First-principles data

| Compound | Space group | Case | Theory | Remark | Surface energy [J/m2] |
|---|---|---|---|---|---|
| (010)-oriented Cd₂ZnSeTe₂ surface | Cm | 4.4 Å thick film | LDA | doubtful: it includes the strain energy of another functional's geometry | 0.40 |
| Nb5Ir4Pd | P4/mmm | (101) surface, 11.2 Å film | r²SCAN | - | 2.73 |
| titanium manganese antimonide (TiMnSb) | P4/nmm | (001) face, 12.1 Å thick film | WC | doubtful: it includes the strain energy of another functional's geometry | 0.67 |
| Sr2Zr3O8 | C2/m | (110) surface, 11.2 Å film | HISS | doubtful: it includes the strain energy of another functional's geometry | 1.09 |
| MgZn2S2Se | Imm2 | (100) surface, 11.7 Å film | HSEsol | doubtful: it includes the strain energy of another functional's geometry | 0.49 |
| Pd₂AgCuIn intermetallic | R3m | (112̄0) face, 8.7 Å thick film | PBEsol | doubtful: the cells may differ in a second way, such as a distortion that only some of them made, so their differences needn't come from the stated change | 0.76 |
| magnesium dicarbide (MgC₂) | P4₂/mnm | (100) face, 15.7 Å thick film | LDA | doubtful: it includes the strain energy of another functional's geometry | 1.36 |
| BaCu2Se2 | Pnma | (001) surface, 10.6 Å film | PBEsol | doubtful: this method may have relaxed the cell to another structure than the given one | 0.68 |
| LaAsS | Pnma | (010) surface, 7.9 Å film | r2SCAN+D3(BJ)-ATM | - | 1.08 |
| ZrRuAl | P-62m | (10-10) surface, 14.7 Å film | MS-B86bl | doubtful: it includes the strain energy of another functional's geometry | 1.88 |
| Nb₅WMn₄ intermetallic | P4/mmm | (101) face, 12.0 Å thick film | vdW-DF2 | doubtful: it includes the strain energy of another functional's geometry | 2.29 |
| Zr4PtSi | P4/mcc | (101) surface, 4.2 Å film | PBEsol | - | 1.97 |